the bcc Mo Σ3(110) twist GB with Ta solute (substituting for Mo, 2.37 solute atoms per nm²) was studied in LAK + Landauer transport (remark: the same calculation in r2SCAN missed its lab check on pure metals' clean boundaries; the solute hardly binds there; the solute's site lies off the boundary plane; may not be converged), where its change in specific resistance relative to the clean grain boundary equals 0.052 fΩ m², its specific resistance equals 0.844 fΩ m², its R̄ equals 48.4 % and its specific Landauer conductance (per unit area) equals 0.5740 ×10¹⁵ S/m².
the B-decorated (10-13)[1-210] symmetric tilt grain boundary in hcp Ru (interstitial, 1.5 solute atoms per nm²) was studied in PBEsol + Landauer transport (remark: the same calculation in r2SCAN missed its lab check on pure metals' clean boundaries; may not be converged), where its change in specific resistance relative to the clean grain boundary equals 0.012 fΩ m², its specific resistance equals 0.332 fΩ m², its R̄ equals 36.8 % and its specific Landauer conductance (per unit area) equals 1.107 ×10¹⁵ S/m².